La1 Pd4 Sn2 Sr1 (P-6m2) by DFT-r2SCAN -> interband contribution to ε$_{2}$ at 3 eV 7.5, interband contribution to ε$_{2}$ at 5 eV 5.9
B6 Dy1 Ni12 (R-3m) by DFT-r2SCAN -> interband contribution to ε$_{2}$ at 0.5 eV 89, interband contribution to ε$_{2}$ at 0.75 eV 60, interband contribution to ε$_{2}$ at 1 eV 38, interband contribution to ε$_{2}$ at 1.25 eV 29, interband contribution to ε$_{2}$ at 1.5 eV 24, interband contribution to ε$_{2}$ at 2 eV 16
Al6 Hf1 Nb1 (P4/mmm) by DFT-r2SCAN -> interband contribution to ε$_{2}$ at 0.5 eV 33, interband contribution to ε$_{2}$ at 0.75 eV 24, interband contribution to ε$_{2}$ at 1 eV 19, interband contribution to ε$_{2}$ at 1.25 eV 16, interband contribution to ε$_{2}$ at 1.5 eV 21, interband contribution to ε$_{2}$ at 2 eV 23
Hf1 Ir2 Sc2 (P-3m1) by DFT-r2SCAN -> interband contribution to ε$_{2}$ at 0.5 eV 18, interband contribution to ε$_{2}$ at 0.75 eV 12, interband contribution to ε$_{2}$ at 1 eV 9.8, interband contribution to ε$_{2}$ at 1.25 eV 11, interband contribution to ε$_{2}$ at 1.5 eV 12, interband contribution to ε$_{2}$ at 2 eV 23
In3 Sc4 Zn1 (P4/mmm) by DFT-r2SCAN -> interband contribution to ε$_{2}$ at 3 eV 14, interband contribution to ε$_{2}$ at 5 eV 10
In2 Pt3 Sn2 (C2/m) by DFT-r2SCAN -> interband contribution to ε$_{2}$ at 0.5 eV 52, interband contribution to ε$_{2}$ at 0.75 eV 37, interband contribution to ε$_{2}$ at 1 eV 31, interband contribution to ε$_{2}$ at 1.25 eV 26, interband contribution to ε$_{2}$ at 1.5 eV 21, interband contribution to ε$_{2}$ at 2 eV 15
CrB-type strontium monosilicide (Cmcm) by DFT-r2SCAN -> interband contribution to ε$_{2}$ at 0.5 eV 9.5, interband contribution to ε$_{2}$ at 0.75 eV 9.6, interband contribution to ε$_{2}$ at 1 eV 13, interband contribution to ε$_{2}$ at 1.25 eV 7.3, interband contribution to ε$_{2}$ at 1.5 eV 5.5, interband contribution to ε$_{2}$ at 2 eV 8.3
Al1 Au2 Y1 (P6$_{3}$/mmc) by DFT-r2SCAN -> interband contribution to ε$_{2}$ at 0.5 eV 32, interband contribution to ε$_{2}$ at 0.75 eV 50, interband contribution to ε$_{2}$ at 1 eV 44, interband contribution to ε$_{2}$ at 1.25 eV 27, interband contribution to ε$_{2}$ at 1.5 eV 13, interband contribution to ε$_{2}$ at 2 eV 11
Ba4 I2 Si1 Te1 (P2/m) by r2SCAN+rVV10 -> interband contribution to ε$_{2}$ at 3 eV 3.1, interband contribution to ε$_{2}$ at 5 eV 4.7
Cu2 Y1 (Imma) by DFT-r2SCAN -> interband contribution to ε$_{2}$ at 0.5 eV 99, interband contribution to ε$_{2}$ at 0.75 eV 63, interband contribution to ε$_{2}$ at 1 eV 43, interband contribution to ε$_{2}$ at 1.25 eV 30, interband contribution to ε$_{2}$ at 1.5 eV 23, interband contribution to ε$_{2}$ at 2 eV 11
La1 Rh2 Zn9 (I4$_{1}$/amd) by DFT-r2SCAN -> interband contribution to ε$_{2}$ at 0.5 eV 110, interband contribution to ε$_{2}$ at 0.75 eV 67, interband contribution to ε$_{2}$ at 1 eV 45, interband contribution to ε$_{2}$ at 1.25 eV 31, interband contribution to ε$_{2}$ at 1.5 eV 26, interband contribution to ε$_{2}$ at 2 eV 19
Mg5Au6Al (Immm) by DFT-r2SCAN -> interband contribution to ε$_{2}$ at 3 eV 3.2, interband contribution to ε$_{2}$ at 5 eV 2.8
Mn1 Ni2 V1 (P4/mmm) by DFT-r2SCAN -> interband contribution to ε$_{2}$ at 0.5 eV 26, interband contribution to ε$_{2}$ at 0.75 eV 22, interband contribution to ε$_{2}$ at 1 eV 28, interband contribution to ε$_{2}$ at 1.25 eV 33, interband contribution to ε$_{2}$ at 1.5 eV 42, interband contribution to ε$_{2}$ at 2 eV 42
Pt1 Y1 Zn2 (Cmcm) by DFT-r2SCAN -> interband contribution to ε$_{2}$ at 3 eV 10, interband contribution to ε$_{2}$ at 5 eV 4.8
Al1 Ba1 Si1 (P6$_{3}$/mmc) by DFT-r2SCAN -> interband contribution to ε$_{2}$ at 0.5 eV 0.68, interband contribution to ε$_{2}$ at 0.75 eV 2.1, interband contribution to ε$_{2}$ at 1 eV 14, interband contribution to ε$_{2}$ at 1.25 eV 11, interband contribution to ε$_{2}$ at 1.5 eV 5.4, interband contribution to ε$_{2}$ at 2 eV 10
Al3 Ca2 Pd2 (C2/m) by DFT-r2SCAN -> interband contribution to ε$_{2}$ at 3 eV 7.5, interband contribution to ε$_{2}$ at 5 eV 5.2
Au4 Mg4 Sc3 (Immm) by DFT-r2SCAN -> interband contribution to ε$_{2}$ at 0.5 eV 79, interband contribution to ε$_{2}$ at 0.75 eV 62, interband contribution to ε$_{2}$ at 1 eV 46, interband contribution to ε$_{2}$ at 1.25 eV 29, interband contribution to ε$_{2}$ at 1.5 eV 21, interband contribution to ε$_{2}$ at 2 eV 14
Pd5 Sr2 Zn4 (Fmmm) by DFT-r2SCAN -> interband contribution to ε$_{2}$ at 0.5 eV 60, interband contribution to ε$_{2}$ at 0.75 eV 36, interband contribution to ε$_{2}$ at 1 eV 28, interband contribution to ε$_{2}$ at 1.25 eV 24, interband contribution to ε$_{2}$ at 1.5 eV 19, interband contribution to ε$_{2}$ at 2 eV 14
Ni6 Sc1 Zn6 (Immm) by DFT-r2SCAN -> interband contribution to ε$_{2}$ at 0.5 eV 91, interband contribution to ε$_{2}$ at 0.75 eV 49, interband contribution to ε$_{2}$ at 1 eV 46, interband contribution to ε$_{2}$ at 1.25 eV 40, interband contribution to ε$_{2}$ at 1.5 eV 28, interband contribution to ε$_{2}$ at 2 eV 16
Au1 Cu6 Si2 (C2/m) by DFT-r2SCAN -> interband contribution to ε$_{2}$ at 0.5 eV 59, interband contribution to ε$_{2}$ at 0.75 eV 45, interband contribution to ε$_{2}$ at 1 eV 29, interband contribution to ε$_{2}$ at 1.25 eV 22, interband contribution to ε$_{2}$ at 1.5 eV 17, interband contribution to ε$_{2}$ at 2 eV 16
Ge2 In1 La1 (P4/mmm) by DFT-r2SCAN -> interband contribution to ε$_{2}$ at 3 eV 12, interband contribution to ε$_{2}$ at 5 eV 6.6
Al1 Au1 Ti1 Zn1 (Pmmm) by DFT-r2SCAN -> interband contribution to ε$_{2}$ at 3 eV 11, interband contribution to ε$_{2}$ at 5 eV 13
Hf3 Ta1 Zn2 (P4/mmm) by DFT-r2SCAN -> interband contribution to ε$_{2}$ at 0.5 eV 45, interband contribution to ε$_{2}$ at 0.75 eV 27, interband contribution to ε$_{2}$ at 1 eV 24, interband contribution to ε$_{2}$ at 1.25 eV 23, interband contribution to ε$_{2}$ at 1.5 eV 24, interband contribution to ε$_{2}$ at 2 eV 19
Au5 Sr1 Y4 (P4/mmm) by DFT-r2SCAN -> interband contribution to ε$_{2}$ at 0.5 eV 100, interband contribution to ε$_{2}$ at 0.75 eV 43, interband contribution to ε$_{2}$ at 1 eV 22, interband contribution to ε$_{2}$ at 1.25 eV 11, interband contribution to ε$_{2}$ at 1.5 eV 7.1, interband contribution to ε$_{2}$ at 2 eV 5.9
Ca2 La1 Se4 Sr1 (P2/m) by r2SCAN+rVV10 -> interband contribution to ε$_{2}$ at 0.5 eV 0.08, interband contribution to ε$_{2}$ at 0.75 eV 0.37, interband contribution to ε$_{2}$ at 1 eV 1.3, interband contribution to ε$_{2}$ at 1.25 eV 0.64, interband contribution to ε$_{2}$ at 1.5 eV 1.1, interband contribution to ε$_{2}$ at 2 eV 0.50
Ge1 S4 Y5 (I4/m) by DFT-r2SCAN -> interband contribution to ε$_{2}$ at 3 eV 5.6, interband contribution to ε$_{2}$ at 5 eV 4.7
Au9 In2 La3 (Immm) by DFT-r2SCAN -> interband contribution to ε$_{2}$ at 0.5 eV 90, interband contribution to ε$_{2}$ at 0.75 eV 62, interband contribution to ε$_{2}$ at 1 eV 47, interband contribution to ε$_{2}$ at 1.25 eV 35, interband contribution to ε$_{2}$ at 1.5 eV 24, interband contribution to ε$_{2}$ at 2 eV 15
Bi12 Ir4 Sn1 (Im-3) by r2SCAN+rVV10 -> interband contribution to ε$_{2}$ at 3 eV 20, interband contribution to ε$_{2}$ at 5 eV 8.5
Nb12 Pd3 Ta1 (Pmmm) by DFT-r2SCAN -> interband contribution to ε$_{2}$ at 0.5 eV 128, interband contribution to ε$_{2}$ at 0.75 eV 91, interband contribution to ε$_{2}$ at 1 eV 76, interband contribution to ε$_{2}$ at 1.25 eV 58, interband contribution to ε$_{2}$ at 1.5 eV 45, interband contribution to ε$_{2}$ at 2 eV 34
As3 Sc4 Te1 (P6$_{3}$/mmc) by DFT-r2SCAN -> interband contribution to ε$_{2}$ at 0.5 eV 24, interband contribution to ε$_{2}$ at 0.75 eV 32, interband contribution to ε$_{2}$ at 1 eV 10, interband contribution to ε$_{2}$ at 1.25 eV 7.1, interband contribution to ε$_{2}$ at 1.5 eV 8.3, interband contribution to ε$_{2}$ at 2 eV 9.0
Ba4 I4 S1 (C2/m) by r2SCAN+rVV10 -> interband contribution to ε$_{2}$ at 3 eV 0.40, interband contribution to ε$_{2}$ at 5 eV 2.2
Hf2 Nb1 Zn6 (P6/mmm) by DFT-r2SCAN -> interband contribution to ε$_{2}$ at 0.5 eV 37, interband contribution to ε$_{2}$ at 0.75 eV 32, interband contribution to ε$_{2}$ at 1 eV 26, interband contribution to ε$_{2}$ at 1.25 eV 22, interband contribution to ε$_{2}$ at 1.5 eV 22, interband contribution to ε$_{2}$ at 2 eV 17